We ran strained cells' stresses (r2SCAN) on MgCd₇O₈ in P3m1 and found that its input longitudinal modulus for the AMSET calculation is 132 GPa.